First-principles data

cubic GaAs(111)B covered by trigonal CaZn2P2(0001) / r²SCAN+rVV10 with HSE06 band edges / barrier height for holes going from the film to the substrate: 0.214 eV / barrier height for electrons going from the substrate to the film: 0.405 eV
P-4m2 Ga2AsP(001) [zincblende (100)] on I4/mmm SnF4(001), fit 2 / r²SCAN+rVV10 with HSE06 band edges / barrier height for holes going from the film to the substrate: 5.42 eV / barrier height for electrons going from the substrate to the film: 1.64 eV
orthorhombic AgCuS(010) covered by tetragonal Si3Ge(110) [diamond structure (100)] / r²SCAN+rVV10 with HSE06 band edges / barrier height for holes going from the film to the substrate: 0.0320 eV / barrier height for electrons going from the substrate to the film: -0.272 eV
I4/mmm Ba3In2O6(001) on Fd-3m Si(100) / r²SCAN+rVV10 with HSE06 band edges / barrier height for holes going from the film to the substrate: -1.34 eV / barrier height for electrons going from the substrate to the film: -0.339 eV
tetragonal ThOS(001) covered by cubic SiGe(110) / r²SCAN+rVV10 with HSE06 band edges / barrier height for holes going from the film to the substrate: 2.01 eV / barrier height for electrons going from the substrate to the film: 1.17 eV
tetragonal Ca2ZnN2(001) covered by tetragonal WO3(001) / r²SCAN+rVV10 with HSE06 band edges / barrier height for holes going from the film to the substrate: -2.11 eV / barrier height for electrons going from the substrate to the film: -2.04 eV
cubic Si(110) covered by orthorhombic CsPbBr3(010), coincidence cell 2 / r²SCAN+rVV10 with HSE06 band edges / barrier height for holes going from the film to the substrate: 0.293 eV / barrier height for electrons going from the substrate to the film: 0.844 eV
antiferroelectric PbZrO3(001) covered by cubic BeSe(100) / r²SCAN+rVV10 with HSE06 band edges / barrier height for holes going from the film to the substrate: 1.56 eV / barrier height for electrons going from the substrate to the film: 1.36 eV
cubic CdF2(111) covered by rhombohedral KPrO2(0001) / r²SCAN+rVV10 with HSE06 band edges (remark: 4f levels left out) / barrier height for holes going from the film to the substrate: 4.28 eV / barrier height for electrons going from the substrate to the film: 4.08 eV
tetragonal ZnSnP2(110) covered by orthorhombic CaTiO3(001), coincidence cell 2 / r²SCAN+rVV10 with HSE06 band edges / barrier height for holes going from the film to the substrate: -3.81 eV / barrier height for electrons going from the substrate to the film: -1.60 eV
rhombohedral SrNiF6(11-20) covered by tetragonal TeO2(101) / r²SCAN+rVV10 with HSE06 band edges / barrier height for holes going from the film to the substrate: 2.51 eV / barrier height for electrons going from the substrate to the film: 2.80 eV
P-3m1 ZrS2(0001) on Fm-3m CaTe(100) / r²SCAN+rVV10 with HSE06 band edges / barrier height for holes going from the film to the substrate: -1.77 eV / barrier height for electrons going from the substrate to the film: -2.12 eV
orthorhombic Sc2Te3(001) covered by tetragonal CdSnP2(110) / r²SCAN+rVV10 with HSE06 band edges / barrier height for holes going from the film to the substrate: -0.774 eV / barrier height for electrons going from the substrate to the film: 0.0965 eV
cubic Ge(111) covered by monoclinic MgMoO4(010) / r²SCAN+rVV10 with HSE06 band edges / barrier height for holes going from the film to the substrate: -4.26 eV / barrier height for electrons going from the substrate to the film: 0.187 eV
hexagonal BN(0001) covered by orthorhombic Si2N2O(010) / r²SCAN+rVV10 with HSE06 band edges / barrier height for holes going from the film to the substrate: -0.839 eV / barrier height for electrons going from the substrate to the film: 0.295 eV
F-43m ZnSe(111)A on R-3m RbHoO2(10-14), fit 2 / r²SCAN+rVV10 with HSE06 band edges (remark: 4f levels left out) / barrier height for holes going from the film to the substrate: 1.99 eV / barrier height for electrons going from the substrate to the film: -0.730 eV
I4/mmm Bi2O2Te(101) on P42/mnm TiO2(110) / r²SCAN+rVV10 with HSE06 band edges / barrier height for holes going from the film to the substrate: 2.98 eV / barrier height for electrons going from the substrate to the film: -0.191 eV
tetragonal AlInP2(100) [zincblende (110)] covered by tetragonal SnO2(110), coincidence cell 3 / r²SCAN+rVV10 with HSE06 band edges / barrier height for holes going from the film to the substrate: -2.18 eV / barrier height for electrons going from the substrate to the film: -1.51 eV
orthorhombic SrCO3(101) covered by tetragonal RbAlF4(001) / r²SCAN+rVV10 with HSE06 band edges / barrier height for holes going from the film to the substrate: -1.76 eV / barrier height for electrons going from the substrate to the film: 1.50 eV
cubic BP(110) covered by rhombohedral SnSb2Te4(0001) / r²SCAN+rVV10 with HSE06 band edges / barrier height for holes going from the film to the substrate: 0.448 eV / barrier height for electrons going from the substrate to the film: -1.28 eV
orthorhombic Na2PtO2(010) covered by tetragonal BaZrN2(001) / r²SCAN+rVV10 with HSE06 band edges / barrier height for holes going from the film to the substrate: 1.03 eV / barrier height for electrons going from the substrate to the film: -0.177 eV
cubic Cu3NbS4(110) covered by tetragonal Cu2ZnGeS4(110), coincidence cell 3 / r²SCAN+rVV10 with HSE06 band edges / barrier height for holes going from the film to the substrate: 0.653 eV / barrier height for electrons going from the substrate to the film: -0.264 eV
rhombohedral InGaZnO4(11-20) covered by cubic SnTe(111) / r²SCAN+rVV10 with HSE06 band edges / barrier height for holes going from the film to the substrate: 3.11 eV / barrier height for electrons going from the substrate to the film: 0.374 eV
P-43m Cu3VS4(110) on F-43m InP(110) / r²SCAN+rVV10 with HSE06 band edges / barrier height for holes going from the film to the substrate: -0.196 eV / barrier height for electrons going from the substrate to the film: 0.424 eV